Computed values

Q: What does r2SCAN give for YCoSn in No. 62 (non-spin-polarized)?
A: The mean atomic volume is 20.1 Å³/atom.

Q: What does r2SCAN+U give for Ba3MnO5 in No. 140?
A: The mean atomic volume is 17.3 Å³/atom.

Task: estimate the HSEsol result for ordered Cd0.75Zn0.25Se in No. 215.
Answer: mean atomic volume 26.4 Å³/atom

Task: estimate the r2SCAN result for Al2GeSe in No. 122.
Answer: r2SCAN Boltzmann-transport lattice thermal conductivity κ_l along the best-conducting direction at room temperature 22.81 W m-1 K-1

Task: estimate the r2SCANh, of the electrons alone, at long wavelengths result for Ga4TiO8 in No. 12.
Answer: double refraction 0.141 and real part of the refractive index 1.971

Q: What does r2SCAN give for Ta3Zn in No. 225?
A: The net magnetic moment μ is 0.00 μB per atom.

Task: estimate the r2SCAN result for Mn2Fe5Al in No. 139.
Answer: site magnetic moment (max.) 3.53 μ_B, μ_0M 1.45 T, abs(P(E_F)) 45 % and energy advantage of parallel spin alignment over the best alternative arrangement -69 meV per magnetic atom

Task: estimate the PBEsol result for Ti3GeN2 in P63/mmc.
Answer: ω_ln 33.0 meV, defect-free London length λ_L 66 nm, clean-limit coherence length 239 nm, Fermi-surface variation of the superconducting energy gap Δ 60 % and λ × mean-squared phonon energy 811 meV²

Q: What does anisotropic Eliashberg theory in r2SCAN give for LaRh3B2 in P6/mmm (spin-orbit: if heavy)?
A: The anisotropic Eliashberg T_c (r2SCAN, with any spin-orbit correction) is 7.4 K.

Q: What does HSE06 give for Cu3MgFe2O8 in No. 12 (temperature: 300)?
A: The Γ_4ph/Γ_total of heat-carrying modes (300 K, BTE, HSE06) is 3.2 %, the phonon mean-free-path at a normalised accumulated thermal conductivity of 0.5 at room temperature (Peierls–Boltzmann equation, HSE06) is 123.0 nm and the increase in lattice thermal conductivity on isotopic purification at room temperature (HSE06) is 1.14 %.

Task: estimate the PBEsol, with HSE06's band energies result for ordered AgGaSe0.5S1.5 in No. 5.
Answer: acoustic phonon contribution to electron resistivity (to the nearest 5%) 5 %, electron momentum relaxation time 64 fs, electron mobility μ_e along the most favorable axis, from full electron–phonon matrix elements 640 cm2/V·s, abs(S) at n_e = 10¹⁸ cm⁻³ (same model) 240 μV K⁻¹, DOS effective mass m*_d of electrons with HSE06 band energies 0.18 m0 and acoustic scattering fraction of the p-type resistivity ρ_ac/ρ (nearest 5%) 5 %

Task: estimate the r2SCAN+DMFT at 600 K with a fixed double counting, paramagnetic, from the conductivity under 0.5 eV result for WCo3 in P-6m2.
Answer: plasma energy ħω_p from σ_1(ω) below 0.5 eV in dynamical mean-field theory 5.39 eV

Task: estimate the r2SCAN result for Zn3Al2Te6 in No. 146.
Answer: mass density 5.04 g/cm^3, E_hull (compound itself excluded from the hull) 17 meV per atom and cohesive energy E_c 2.84 eV atom⁻¹

Q: What does r2SCAN give for the (010) surface plane of arsenopyrite-type RhSb2?
A: The surface energy is 1.04 J m-2.

Task: estimate the HSE06 result for Dy2Se2S in No. 62 (remark: 4f levels left out).
Answer: calculated band gap 1.17 eV

Q: What does r2SCAN+rVV10 give for ordered AgCd0.5Zn1.5GaS4 in No. 1?
A: The r2SCAN Boltzmann-transport lattice thermal conductivity κ_l along the best-conducting direction at room temperature is 3.12 W m-1 K-1.

Task: estimate the r2SCAN result for the (103) surface plane of tetragonal Mn2B.
Answer: surface energy 2.75 J m-2

Q: What does r2SCAN give for Ca2FeN2 in No. 12?
A: The compression modulus is 80 GPa.

Q: What does r2SCAN give for Sc4GeSe2 in Cmcm (remark: the magnetic order is undecided)?
A: The net magnetic moment μ is 0.08 μB per atom.

Task: estimate the HSE06 result for MgTa2O6 in No. 62.
Answer: net magnetic moment μ 0.00 μB per atom

Task: estimate the Boltzmann equation in r2SCAN+rVV10, with Ra's mass set to 87.6 result for Ra2MnS3 in Pnma (temperature: 300, mass of: Ra, mass: 87.6).
Answer: average phonon linewidth-to-frequency ratio at room temperature from the r2SCAN Boltzmann transport equation with the mass of one element modified 1.39 %, share of κ_lat due to interband phonon tunnelling at room temperature (r2SCAN, Boltzmann equation, mass substitution on one element) 6.33 %, four-phonon scattering fraction for heat-carrying modes at room temperature from the Boltzmann transport equation with r2SCAN and an altered atomic mass for one element 5.4 % and mean free path above which phonons carry half of the heat at room temperature (Boltzmann transport equation, r²SCAN, altered mass for one element) 27.2 nm

Task: estimate the r2SCAN+rVV10 result for Sc3Cu4Si4 in No. 71.
Answer: formation energy from the elements -0.67 eV atom⁻¹

Q: What does r2SCAN give for SmScSi in No. 139 (remark: 4f moments left out)?
A: The net magnetic moment μ is 0.32 μB per atom.

Q: What does r2SCAN give for Mg2TeO5 in No. 15?
A: The compression modulus is 140 GPa.

Task: estimate the HSE06 result for Li3Zn2SbO6 in No. 12.
Answer: calculated band gap 4.61 eV

Task: estimate the Boltzmann equation in r2SCAN result for Gd3YV4O16 in No. 21 (remark: without scattering by spins).
Answer: r2SCAN Boltzmann-transport lattice thermal conductivity anisotropy (highest/lowest direction) at room temperature 1.24, lowest principal lattice thermal conductivity at room temperature from the phonon Boltzmann equation with r2SCAN force constants 5.95 W m-1 K-1 and average lattice thermal conductivity at room temperature (r2SCAN) 6.5 W m-1 K-1

Task: estimate the PBEsol result for W2Fe3P in No. 194 (remark: the magnetic order is undecided).
Answer: site magnetic moment (max.) 0.71 μ_B, μ_0M 0.36 T, abs(P(E_F)) 36 % and energy advantage of parallel spin alignment over the best alternative arrangement 1 meV per magnetic atom

Q: What does r2SCAN give for Nb5GeB2 in No. 140?
A: The mean atomic volume is 14.4 Å³/atom.

Q: What does r2SCAN+rVV10 give for the (110) surface of Mg2ZnTe3 in Cmc21?
A: The surface energy is 0.40 J m-2.

Task: estimate the r2SCAN result for the (011) surface plane of alpha-Zn2V2O7.
Answer: surface energy 0.56 J m-2

Task: estimate the r2SCAN result for TlCu2Se3 in No. 9.
Answer: mean free path above which phonons carry half of the heat at room temperature (Boltzmann transport, r²SCAN) 170.9 nm and Γ_4ph/Γ_total of heat-carrying phonons at room temperature (r2SCAN, BTE) 13.4 %

Q: What does r2SCAN give for the (102) surface plane of ZrMo7 in No. 123?
A: The surface energy is 2.95 J m-2.